Calculated properties

* dopant–vacancy pair (Y on the Hf site, O vacancy) at the head-to-tail 90° (011) domain wall in the Pca21 phase of Hf0.5Zr0.5O2, a twin that exchanges b and c, by the operation (a,c,b), cations ordered in planes that alternate along a, charge +1, defect at (0, 0, 0) and (0.25, -0.25, -0.25) of the non-polar parent's cell, 3-fold O site, one defect per 75 Å² of wall, wall moving with oxygen staying in its cation tetrahedron: r²SCAN on r²SCAN+rVV10 geometries (remark: not checked against measurements; the periodic cell distorts the wall's potential step; the wall slides freely from some places; only estimated from the clean wall's barrier; uncorrected for its images' field, which can attract the wall) ΔE_barrier for the DW to pass the defect, overall, easier direction 0.640 eV, overall energy barrier for the domain wall to pass the defect, harder direction 0.640 eV
* Mg substituting for Hf at the 180° domain wall on (010) in ferroelectric orthorhombic (Pca2_1) Hf0.5Zr0.5O2, tetragonal distortion pattern retained, polar layers in registry, cations ordered in alternating (001) planes, q = -2, defect at fractional coordinates (0, 0, 0) of the nonpolar parent, 53 Å² of wall per defect, wall migration without O atoms leaving their cation tetrahedra: HSE06 on r²SCAN+rVV10 geometries (remark: not checked against measurements; the wall slides freely from some places; uncorrected for its images' field, which can attract the wall) ΔE_barrier for the DW to pass the defect, overall, easier direction 0.322 eV, overall energy barrier for the domain wall to pass the defect, harder direction 0.329 eV
* interstitial O at the 180° domain wall on (010) in polar orthorhombic (Pca21) Hf0.5Zr0.5O2, tetragonal distortion pattern retained, polar layers in registry, cations ordered in alternating (001) planes, q = -2, defect at fractional coordinates (0, 0, 0.5) of the nonpolar parent, 53 Å² of wall per defect, wall migration without O atoms leaving their cation tetrahedra: r²SCAN+rVV10 (remark: not checked against measurements; the defect partly reverses its neighbours; the defect changes its form as the wall passes; a layer can be half reversed, so the wall's places are only nominal; the extra O can hold its layer partly reversed; the wall slides freely from some places; uncorrected for its images' field, which can attract the wall) ΔE_barrier for the DW to pass the defect, overall, easier direction 0.498 eV, overall energy barrier for the domain wall to pass the defect, harder direction 0.555 eV
* Y_Hf–V_O pair at the 180° domain wall lying in the (010) plane of the polar o-phase (Pca2₁) of HfO2, wall without tetragonal-mode reversal or polar-layer shift, moving with O kept inside its metal tetrahedron, one q = +1 complex per 53 Å² of wall, located at (0, 0, 0) and (-0.25, -0.25, 0.25) in the non-polar parent cell, 3-fold O site: LDA on r²SCAN+rVV10 geometries (remark: not checked against measurements; the wall slides freely from some places; only estimated from the clean wall's barrier; uncorrected for its images' field, which can attract the wall) ΔE_barrier for the DW to pass the defect, overall, easier direction 1.520 eV, overall energy barrier for the domain wall to pass the defect, harder direction 1.618 eV
* Al in place of Hf paired with a vacancy of O at the 180° domain wall on (100) in polar orthorhombic (Pca21) HfO2, with the tetragonal pattern reversed and the polar layers in register, charge +1, defect at (0, 0, 0) and (-0.25, -0.25, 0.25) of the non-polar parent's cell, 3-fold O site, one defect per 51 Å² of wall, wall moving with oxygen crossing the cation plane: r²SCAN+rVV10 (remark: not checked against measurements; the wall slides freely from some places; a well on the path isn't counted; uncorrected for its images' field, which can attract the wall) ΔE_barrier for the DW to pass the defect, overall, easier direction 0.946 eV, overall energy barrier for the domain wall to pass the defect, harder direction 1.105 eV
* a vacancy of O at the 180° domain wall on (010) in polar orthorhombic (Pca21) HfO2, with the tetragonal pattern kept and the polar layers in register, at -1% biaxial strain across the polar axis, charge +2, defect at (0.25, 0.25, 0.25) of the non-polar parent's cell, 4-fold O site, one defect per 53 Å² of wall, wall moving with oxygen staying in its cation tetrahedron: HSE06 on r²SCAN+rVV10 geometries (remark: not checked against measurements; the wall slides freely from some places; uncorrected for its images' field, which can attract the wall) ΔE_barrier for the DW to pass the defect, overall, easier direction 1.017 eV, overall energy barrier for the domain wall to pass the defect, harder direction 1.019 eV
* Si in place of Hf at the head-to-tail 90° domain wall on (011) in polar orthorhombic (Pca21) Hf0.5Zr0.5O2, a twin that exchanges b and c, by the operation (a,c,b), cations ordered in planes that alternate along a, charge 0, defect at (0, 0, 0) of the non-polar parent's cell, one defect per 75 Å² of wall, wall moving with oxygen staying in its cation tetrahedron: PBEsol on r²SCAN+rVV10 geometries (remark: not checked against measurements; the wall slides freely from some places; only estimated from the clean wall's barrier) ΔE_barrier for the DW to pass the defect, overall, easier direction 0.477 eV, overall energy barrier for the domain wall to pass the defect, harder direction 0.478 eV
* co-substituted Mg/Hf pair on two Ga sites at the 180° ferroelectric domain wall parallel to (10-10) in wurtzite GaN, IDB* zigzag wall, q = 0, defect sites (0.333, 0.667, 0) and (-0.333, 0.333, -0.5) in the paraelectric reference cell, 99 Å² of wall per defect, wall kept planar as it moves: HSE06 on r²SCAN+rVV10 geometries (remark: not checked against measurements) ΔE_barrier for the DW to pass the defect, overall, easier direction 3.530 eV, overall energy barrier for the domain wall to pass the defect, harder direction 3.569 eV, total barrier to moving the same area of domain wall with no defect present 3.425 eV
* dopant–vacancy pair (La on the Hf site, O vacancy) at the head-to-tail 90° (011) domain wall in the Pca21 phase of HfO2, a twin that exchanges b and c, by the operation (a,c,b), charge +1, defect at (0, 0, 0) and (0.25, -0.25, -0.25) of the non-polar parent's cell, 3-fold O site, one defect per 74 Å² of wall, wall moving with oxygen staying in its cation tetrahedron: PBEsol on r²SCAN+rVV10 geometries (remark: not checked against measurements; the periodic cell distorts the wall's potential step; the wall slides freely from some places; only estimated from the clean wall's barrier; uncorrected for its images' field, which can attract the wall) ΔE_barrier for the DW to pass the defect, overall, easier direction 0.716 eV, overall energy barrier for the domain wall to pass the defect, harder direction 0.716 eV
* Si in place of Al paired with C in place of N at the 180° domain wall on (11-20) in wurtzite AlN, the armchair inversion boundary, charge 0, defect at (0.333, 0.667, 0) and (-0.333, 0.333, 0) of the non-polar parent's cell, one defect per 107 Å² of wall, wall moving held flat: HSE06 on r²SCAN+rVV10 geometries (remark: not checked against measurements) ΔE_barrier for the DW to pass the defect, overall, easier direction 2.430 eV, overall energy barrier for the domain wall to pass the defect, harder direction 2.466 eV, total barrier to moving the same area of domain wall with no defect present 2.017 eV
* two Sc atoms substituting for Al, paired, at the 180° domain wall on (21-30) in wurtzite AlN, kinked IDB*, kink spacing 2½ cells, migrating by kink motion, charge state 0, defect at fractional coordinates (0.333, 0.667, 0) and (-0.333, 0.333, 0.5) of the nonpolar parent cell, one defect per 82 Å² of wall: PBEsol on r²SCAN+rVV10 geometries (remark: not checked against measurements) ΔE_barrier for the DW to pass the defect, overall, easier direction 1.042 eV, overall energy barrier for the domain wall to pass the defect, harder direction 1.042 eV, total barrier to moving the same area of domain wall with no defect present 0.940 eV
* a proton bound to O at the head-to-tail 90° domain wall on (101) in tetragonal PbTiO3, charge +1, defect at (0.5, 0, 0.5) of the non-polar parent's cell, one defect per 89 Å² of wall: PBEsol on r²SCAN+rVV10 geometries (remark: not checked against measurements; the periodic cell distorts the wall's potential step; uncorrected for its images' field, which can attract the wall; a lower bound) ΔE_barrier for the DW to pass the defect, overall, easier direction 0.156 eV, overall energy barrier for the domain wall to pass the defect, harder direction 0.159 eV
* Al_Hf–V_O pair at the 180° domain wall lying in the (010) plane of the polar o-phase (Pca2₁) of Hf0.5Zr0.5O2, tetragonal displacement pattern kept, polar layers unshifted, cations ordered on alternate (001) planes, +1 charge state, defect at (x, y, z) = (0, 0, 0) and (-0.25, -0.25, -0.25) of the nonpolar parent cell, 3-fold O site, areal defect density 1/(53 Å²) on the wall, which moves with no O leaving its cation tetrahedron: HSE06 on r²SCAN+rVV10 geometries (remark: not checked against measurements; the defect partly reverses its neighbours; the wall slides freely from some places; only estimated from the clean wall's barrier; uncorrected for its images' field, which can attract the wall) ΔE_barrier for the DW to pass the defect, overall, easier direction 0.956 eV, overall energy barrier for the domain wall to pass the defect, harder direction 1.531 eV
* Si substituting for Hf at the 180° domain wall on (100) in ferroelectric orthorhombic (Pca2_1) HfO2, tetragonal mode preserved across the wall, polar layers in registry, charge state 0, defect at (0.5, 0, 0.5) in the nonpolar parent cell, one defect per 51 Å² of wall, wall motion with O remaining inside its cation tetrahedron: LDA on r²SCAN+rVV10 geometries (remark: not checked against measurements; the wall slides freely from some places; the fixed cell favours places midway through a step; depends on the cell's width; a well on the path isn't counted) ΔE_barrier for the DW to pass the defect, overall, easier direction 1.439 eV, overall energy barrier for the domain wall to pass the defect, harder direction 1.441 eV
* Ca in place of Pb at the head-to-tail 90° domain wall on (101) in tetragonal PbTiO3, charge 0, defect at (0, 0, 0) of the non-polar parent's cell, one defect per 89 Å² of wall: r²SCAN+rVV10 (remark: not checked against measurements; a lower bound) ΔE_barrier for the DW to pass the defect, overall, easier direction 0.133 eV, overall energy barrier for the domain wall to pass the defect, harder direction 0.135 eV, total barrier to moving the same area of domain wall with no defect present 0.043 eV
* Gd substituting for Hf at a (011)-oriented head-to-tail 90° domain wall in ferroelectric orthorhombic HfO2 (Pca21), (a,c,b) twin with b and c interchanged, q = -1, defect site (0, 0, 0) in the nonpolar reference cell, 1 defect per 74 Å² of DW, DW migration with each O staying inside its cation tetrahedron: r²SCAN+rVV10 (remark: not checked against measurements; the periodic cell distorts the wall's potential step; the wall slides freely from some places; uncorrected for its images' field, which can attract the wall) ΔE_barrier for the DW to pass the defect, overall, easier direction 0.279 eV, overall energy barrier for the domain wall to pass the defect, harder direction 0.328 eV